Calculated properties

Q: What does DD-PBE0 on r²SCAN+rVV10 geometries give for a rock-salt BaO supercell with 1 of its 16 Ba atoms replaced by Mg (space group R3m, zero stress) (remark: not checked against measurements)?
A: The calculated band gap Eg is 4.2 eV.

Task: estimate the HSE06 on r²SCAN geometries result for interstitial N at the threading edge (a-type) dislocation in AlN (P63mc) (Burgers vector 1/3⟨11-20⟩, line along [0001], glide plane (1-100), core structure: 4 ring, one defect per 10.0 Å of line) (remark: not checked against measurements).
Answer: charge transition level ε(+2/+1) in the bulk, relative to the VBM 0.40 eV, charge transition level ε(+1/0) in the bulk, relative to the VBM 2.19 eV, charge transition level ε(0/-1) in the bulk, relative to the VBM 2.71 eV and charge transition level ε(-1/-3) in the bulk, relative to the VBM 4.99 eV

Q: What does r2SCAN give for an Y dopant on an Al site complexed with a Mg dopant on an Al site in alpha-alumina (R-3c) (in the q = -1 charge state) (remark: such values missed their lab check)?
A: The initial-state O 1s core-level shift ΔEB with respect to the perfect crystal for the atom at 3.1 Å from the defect centre is -0.73 eV, the initial-state O 1s core-level shift ΔEB with respect to the perfect crystal for the atom at 3.2 Å from the defect centre is -0.95 eV and the initial-state O 1s core-level shift ΔEB with respect to the perfect crystal for the atom at 3.4 Å from the defect centre is -0.59 eV.

Q: What does r²SCAN+rVV10 give for a surface Si atom (bonded to 3 N, and to N of the adsorbate; 0.2 Å below the adsorbate-free surface's top heavy atom) beside reacted SiH3(NMe2) (split into C2H8NSi (on N and Si) and H (on Si)) on clean (0001) surface of β-Si3N4 (coverage 0.67 × 10¹⁴ cm⁻²) (remark: the surface is metastable, as it has a lower form; other products may be lower)?
A: The minimum Si–N bond length is 1.62 Å, the maximum bond distance r_max(Si–N) is 1.80 Å and the Si–N bond length to the adsorbate is 1.93 Å.

Task: estimate the PW6B95-D3(BJ)//ωB97X-D3(BJ) result for the gas-phase proton-transfer reaction WO(CH3O)3Cl + CH3OH → WO(CH3O)4 + HCl (remark: the same calculation in ωB97M-V missed its lab check on activation energies; the saddle lies below the separated products).
Answer: activation enthalpy at 298 K relative to the separated reactants on the singlet surface 0.9 kJ/mol

Q: What does r2SCAN give for the N_i–P_Ru defect pair in ruthenium (P63/mmc) (supercell: 96 sites, separation: 1.67 Å, shared host neighbors: none, Ru neighbors of N: 3)?
A: The P off-site displacement is 0.55 Å.

Task: estimate the PBEsol on HSE06 geometries result for a Rh dopant on a Zn site in zincite (zinc oxide) (charge +2, spin 1/2, about Cs symmetry, nucleus: Zn with 4 O at 1.94 to 2.00 Å, 3.4 Å from the atom with the most spin, mean of 2 alike) (remark: the isotropic part lacks core polarization).
Answer: a_iso(⁶⁷Zn) 7.07 MHz and axial hyperfine parameter b(⁶⁷Zn) (where A∥ = a + 2b) 1.80 MHz

Q: What does PBE0-D3(BJ)/SMD//B3LYP-D4 give for Ti–O bond cleavage in Ti(OH)3-OTi(OH)3 (TiO2 cluster model) by acetic acid in aqueous solution (3 additional explicit H₂O, etchant at 1 mol L⁻¹, path starting with binding of the new group at the metal center) (remark: this method missed its lab check; rough, as its top isn't a saddle; B3LYP-D4 and ωB97M-V disagree, so the saddle may be misplaced; the metal has fewer neighbors than in many solids, so may react far more easily than its film; the metal may hold too few waters; ωB97M-V's barriers on metals are below measured ones; forms with a further bridge, which can be much lower, were left out)?
A: The largest free energy barrier at 25 °C measured from the reactants or any preceding on- or off-pathway minimum is 47.2 kJ/mol and the log10(k_Eyring/s⁻¹) per bond at 25 °C with 1 mol/L etchant is 4.5.

Task: estimate the transition-state theory on PBEsol with r²SCAN+rVV10's prefactor result for a single B atom adsorbed on Al(110) (remark: the same calculation in r2SCAN+rVV10 missed its lab check on barriers).
Answer: surface-diffusion hop rate per path, second-lowest-barrier direction, 25 °C 6.3e-06 s⁻¹, surface-diffusion hop rate per path, second-lowest-barrier direction, 100 °C 0.029 s⁻¹, surface-diffusion hop rate per path, second-lowest-barrier direction, 250 °C 450 s⁻¹ and surface-diffusion hop rate per path, second-lowest-barrier direction, 400 °C 94000 s⁻¹

Q: What does ωB97M-V//r²SCAN+rVV10 give for ZrCl4 on the P-dimer-terminated InP(100)-(2×2) surface with one H on each dimer (molecular adsorption, coverage 0.72 nm⁻²) (remark: not checked against measurements)?
A: The adsorption energy, negative when adsorption is favourable is -1.40 eV.

Task: estimate the r²SCAN+rVV10 on rescaled rev-vdW-DF2 geometries result for As substituting for one Al atom in the outermost atomic layer of Al-terminated NiAl(100) (remark: the same calculation in rev-vdW-DF2 missed its lab check on pure metals; the clean slab may be magnetic; metastable, as the impurity lies lower away from the site).
Answer: formation energy of substitutional As at the Al site relative to AsH3(g) − 3/2 H2(g) and Al(s) -0.66 eV

Q: What does r2SCAN give for cubic SrTiO3 (Pm-3m) with a 6.25% W fraction on the Ti sublattice (1.0×10²¹ cm⁻³) (neutral dopants arranged periodically, fixed undoped r2SCAN cell, without spin-orbit interaction) (remark: the same calculation in HSE06 missed its lab check)?
A: The calculated Δ(EC − EV) on doping for the host-like band edges is 0.068 eV.

Q: What does r²SCAN ΔSCF on r²SCAN+rVV10 geometries give for a Cl atom (bonded to Nb; Cl-Nb 2.27 Å) of intact adsorbed NbCl5 on Si(100)-2×1 surface saturated with H–Si–Si–OH dimers, all oriented the same way within a row (coverage 0.85 × 10¹⁴ cm⁻²) (remark: its lab check passed, but had no case like this; the surface is metastable, as it has a lower form; less sure, as electrons probably drifted into a level that the hole pulls down)?
A: The Cl 2p3/2 binding energy (referenced to the vacuum level of the adsorbate-free surface, calibrated to one measured line) is 203.73 eV.

Q: What does r²SCAN+rVV10 give for the etch step *InF2 + *O + HF(g) + H2O(g) → *InF2-F + *O-H + H2O(g) (HF splitting its H-F bond over InF2 and O, with H2O as the proton's relay) on bixbyite In2O3(111) after fluorination to 3.4 bridging F atoms per nm² (A_cell = 1.78 nm²)?
A: The Δμ per cell along the outward normal (final minus initial surface, any gaseous product removed) is -0.20 e Å.

Q: What does r²SCAN with semicore states give for an O atom (bonded to 3 In at 2.07 to 2.14 Å) in indium gallium oxide (amorphous, 2 In per 1 Ga) (quenched structure 5, no defects) (remark: such values missed their lab check; a learned potential made the glass)?
A: The ¹⁷O C_Q is 5.43 MHz.

Q: What does r²SCAN on HSE06 geometries give for a W dopant on a Hf site complexed with a Sn dopant on a Hf site in monoclinic hafnium oxide (P21/c) (charge 0, spin 1, about C1 symmetry, nucleus: O with 1 W at 2.04 Å, 1 Hf at 2.05 Å and 1 Sn at 2.10 Å, 2.04 Å from the atom with the most spin) (remark: in a test radical the isotropic part was over 25% off the all-electron value)?
A: The ¹⁷O Fermi contact term is -2.78 MHz and the anisotropic ¹⁷O hyperfine coupling constant b (A∥ = a + 2b) is -4.09 MHz.